| crystal | symmetry | theory | volume [Å³ per atom] |
|---|---|---|---|
| Ga$_4$SbAs$_3$ | P-43m | PET-OMAD-S (machine-learned potential) | 24.1 |